When spinel GeSi2N4 is calculated with DFT-PBE, the volumetric mass density is 4.88 g cm⁻³, the formation energy ΔE_cp relative to the most competing phases is 81 meV atom⁻¹ and the atomization energy per atom is 5.48 eV/atom.
We ran r2SCAN+rVV10 on Tl4SBr2 in P4mm, no. 99 and found that its volumetric mass density is 7.70 g cm⁻³, its formation energy ΔE_cp relative to the most competing phases is 121 meV atom⁻¹ and its atomization energy per atom is 2.82 eV/atom.
We ran DFT-r2SCAN on SrVN2 in P4/nmm, no. 129 and found that its volumetric mass density is 4.99 g cm⁻³, its formation energy ΔE_cp relative to the most competing phases is 98 meV atom⁻¹ and its atomization energy per atom is 5.27 eV/atom.
When SrPt(CN)2 in R-3m, no. 166 is calculated with DFT-r2SCAN, the volumetric mass density is 4.44 g cm⁻³, the formation energy ΔE_cp relative to the most competing phases is 303 meV atom⁻¹ and the atomization energy per atom is 5.73 eV/atom.